Computed values

* trigonal calcium zinc antimonide (CaZn2Sb2) (P-3m1, no. 164), (0001)-plane biaxial strain: -1.5%, cell clamped out of plane: GGA-PBE density of electronic states g(E) within roughly 0.2 eV on either side of the Fermi level 0.029 states/eV per atom
* Cr3Si-type V3Co, with the lattice vectors of V3Rh: vdW-DF-C09 density of electronic states g(E) within roughly 0.2 eV on either side of the Fermi level 0.842 states/eV per atom, largest local spin magnetic moment μ_spin 0.000 μB
* tetragonal Nb-Ta-Mo compound NbTaMo (I4mm, no. 107), with the lattice vectors of NbWMo: r²SCAN density of electronic states g(E) within roughly 0.2 eV on either side of the Fermi level 0.833 states/eV per atom, mean Fermi speed 5.490 10⁵ m/s
* CsCl-type cobalt aluminide, (001)-plane biaxial strain: -1.5%, cell clamped out of plane: r²SCAN density of electronic states g(E) within roughly 0.2 eV on either side of the Fermi level 0.332 states/eV per atom, mean Fermi speed 3.027 10⁵ m/s, direction-averaged Drude plasma frequency 3.883 eV, free-carrier plasma energy in the ab plane 3.842 eV, ħω_p,c 3.962 eV, orientation-averaged ρλ product 19.29 10⁻¹⁶ Ω m²
* tetragonal WGeC2 (P-4m2, no. 115): WC density of electronic states g(E) within roughly 0.2 eV on either side of the Fermi level 0.484 states/eV per atom, mean Fermi speed 5.479 10⁵ m/s
* CsCl-type TiOs: GGA-PBEsol density of electronic states g(E) within roughly 0.2 eV on either side of the Fermi level 0.214 states/eV per atom, direction-averaged Drude plasma frequency 4.658 eV, orientation-averaged ρλ product 18.11 10⁻¹⁶ Ω m²
* tetragonal Ta-Al compound TaAl (P4/mmm, no. 123): r²SCAN density of electronic states g(E) within roughly 0.2 eV on either side of the Fermi level 0.365 states/eV per atom, mean Fermi speed 6.551 10⁵ m/s, direction-averaged Drude plasma frequency 5.631 eV, free-carrier plasma energy in the ab plane 5.000 eV, ħω_p,c 6.718 eV, orientation-averaged ρλ product 12.09 10⁻¹⁶ Ω m²
* tetragonal molybdenum niobium nitride (Mo3NbN4) (P4/mmm, no. 123): GGA-PBEsol density of electronic states g(E) within roughly 0.2 eV on either side of the Fermi level 0.654 states/eV per atom
* anti-NiAs-type niobium nitride, (0001)-plane biaxial strain: -1%: GGA-PBE density of electronic states g(E) within roughly 0.2 eV on either side of the Fermi level 0.189 states/eV per atom, mean Fermi speed 4.628 10⁵ m/s, energy relative to the unstrained structure 4.825 meV atom⁻¹, average in-plane stress (tensile positive) -7.364 GPa
* trigonal Pt-Cu-Al compound PtCuAl (P3m1, no. 156): GGA-PBE density of electronic states g(E) within roughly 0.2 eV on either side of the Fermi level 0.446 states/eV per atom, mean Fermi speed 6.961 10⁵ m/s
* CsCl-type MgTl: GGA-PBE density of electronic states g(E) within roughly 0.2 eV on either side of the Fermi level 0.415 states/eV per atom, mean Fermi speed 11.99 10⁵ m/s
* trigonal MoSi2C3 (P3m1, no. 156): r2SCAN+SOC density of electronic states g(E) within roughly 0.2 eV on either side of the Fermi level 0.219 states/eV per atom
* trigonal hafnium niobium carbide (HfNbC2) (P-3m1, no. 164): DFT-LDA density of electronic states g(E) within roughly 0.2 eV on either side of the Fermi level 0.334 states/eV per atom, mean Fermi speed 5.259 10⁵ m/s
* hexagonal lanthanum gold germanide (LaAuGe) (P6_3mc, no. 186), (0001)-plane biaxial strain: +1.5%, cell clamped out of plane: r²SCAN (remark: doubtful) density of electronic states g(E) within roughly 0.2 eV on either side of the Fermi level 0.151 states/eV per atom
* epsilon-titanium hydride (I4/mmm, no. 139): GGA-PBEsol density of electronic states g(E) within roughly 0.2 eV on either side of the Fermi level 0.377 states/eV per atom, mean Fermi speed 2.466 10⁵ m/s
* tetragonal strontium palladium germanide (SrPd2Ge2) (I4/mmm, no. 139): GGA-PBEsol density of electronic states g(E) within roughly 0.2 eV on either side of the Fermi level 0.557 states/eV per atom, G_VRH 33.90 GPa, Young's modulus E in the Hill approximation 89.88 GPa, C11 143.9 GPa, C12 40.32 GPa, C13 71.31 GPa